Simulation summary

r2SCAN run on bcc Mo(110) / 7.1 O atoms per nm² / bcc W(110) junction, ordered bottom → top, strained ≤0.3%, close-packed directions in parallel (remark: this method missed its lab check; an idealized interface; the parted faces rebuild) finished: work of separation (at the weakest cut) = 3.19 J/m²